crystal, symmetry, system, functional, remark, calculated E_gap [eV]
W₃MoSi₂, Fmm2, +1% axial strain in the [100] direction, BEEF-vdW, -, 0.00
In₃Se, R-3m, -, HSE06, -, 0.00
SrLa₂Al₂Ge₄, P1, Cm ordering, PBEsol, -, 0.00
Ta₃Sb₄, I4/mmm, -, MS-B86bl, -, 0.00
Hf₅Co, Cmmm, -, LDA, -, 0.00
TiMoSe₄, Cmm2, cell parameters taken from WMoSe₄, HSE06, -, 0.00
Co₇Rh, I4/mmm, -, PBEsol, doubtful: it relaxed to a cell whose proportions differ from the given one's by over 8%, 0.00
BaAg2HfTeS2Se, P1, -, B3LYP, -, 2.81
Zr₂TiMoN₄, P2/m, +1.5% (100) biaxial strain, PBEsol, -, 0.00
Co₂AgCu, R-3m, spin spiral with a rotation angle of 90°, PBEsol, -, 0.00
Co2NiPt2, R3m, on the lattice of Co2NiAl2, HSE06, -, 0.00
Sn2AlTaO6, R-3, -, HSE06, -, 2.56
BaYLiTe₃, P2₁/m, -, LDA, -, 0.81
Ti₆N₆TeS₂, P-31m, -, HSE06, -, 0.00
Rb2LiAsF6, Fm-3m, -3.6% uniaxial strain along [001], PBEsol, -, 4.46
O, P41212, at 2 GPa, rVV10, -, 0.32